Computed values

| compound | space group | case | theory | result | measured |
|---|---|---|---|---|---|
| intermetallic HfTaAl$_{2}$ | No. 65 | - | r2SCAN | aggregate shear-wave velocity V$_{S}$ 2.789 km/s; θ$_{D}$ from elastic constants 356.3 K | - |
| intermetallic Ru$_{2}$Ni | No. 15 | - | PBEsol | B$_{0}$ 311 GPa | - |
| indium nickel fluoride InNiF$_{6}$ | No. 148 | +1.5% uniaxial strain along [0001] | PBEsol+DMFT | maximum long-time d-shell magnetic moment in the paramagnetic phase 2.813 Bohr magnetons; largest instantaneous d-shell magnetic moment 2.842 Bohr magnetons | - |
| cadmium silicon phosphide | No. 122 | - | BEEF-vdW | theoretical band gap 1.58 eV | band gap = 2.3 eV (chalcopyrite) |